Simulation summary

Calculations on an interstitial rhenium atom (Reᵢ) in elemental silicon (Si) (charge 0, spin 1/2, about D2 symmetry, nucleus: Si with 4 Si at 2.32 to 2.39 Å and 1 Re at 2.45 Å, 2.45 Å from the atom with the most spin, mean of 4 alike) with hybrid DFT (HSE06) (remark: sensitive to the k-mesh; the isotropic part lacks core polarization) yield a principal ²⁹Si hyperfine value (smallest in size) of 0.71 MHz, a principal ²⁹Si hyperfine value (middle in size) of 1.24 MHz and a principal ²⁹Si hyperfine value (largest in size) of -28.7 MHz.
Calculations on interstitial O next to interstitial O in alpha-quartz SiO2 [P3221] (charge -1, spin 1/2, about C1 symmetry, nucleus: Si with 4 O at 1.61 to 1.62 Å, 2.92 Å from the atom with the most spin) with hybrid DFT (HSE06) (remark: the isotropic part lacks core polarization) yield a principal ²⁹Si hyperfine value (smallest in size) of 0.04 MHz, a principal ²⁹Si hyperfine value (middle in size) of 1.76 MHz and a principal ²⁹Si hyperfine value (largest in size) of 1.78 MHz.
With hybrid DFT (HSE06), we obtain for substitutional tantalum on the silicon site (Ta_Si) in β-trisilicon tetranitride [P6₃/m] (charge 0, spin 1/2, about Cs symmetry, nucleus: Si with 4 N at 1.70 to 1.73 Å, 3.2 Å from the atom with the most spin) (remark: the isotropic part lacks core polarization) a principal ²⁹Si hyperfine value (smallest in size) of -27.2 MHz, a principal ²⁹Si hyperfine value (middle in size) of -27.4 MHz and a principal ²⁹Si hyperfine value (largest in size) of -33.3 MHz.
Calculations on N on C's site next to a vacancy of C in 3C-SiC [F-43m] (3C polytype, charge 0, spin 1/2, about Cs symmetry, nucleus: Si with 3 C at 1.87 to 1.92 Å and 1 Si at 2.64 Å, with the most spin, mean of 2 alike) with hybrid DFT (HSE06) (remark: the isotropic part lacks core polarization) yield a principal ²⁹Si hyperfine value (smallest in size) of -192 MHz, a principal ²⁹Si hyperfine value (middle in size) of -195 MHz and a principal ²⁹Si hyperfine value (largest in size) of -282 MHz.